Simulation summary

ωB97X-D3(BJ) run on gaseous Co(EtCp)F⁻, triplet, anion of: (ethylcyclopentadienyl)fluorocobalt finished: Hirshfeld charge on the Co atom = 0.02 e, Hirshfeld charge on the ethylcyclopentadienyl ligand = -0.57 e, Hirshfeld charge on the F atom = -0.45 e, Hirshfeld spin population on the Co atom = 1.86, Hirshfeld spin population on the ethylcyclopentadienyl ligand = 0.07, Hirshfeld spin population on the F atom = 0.07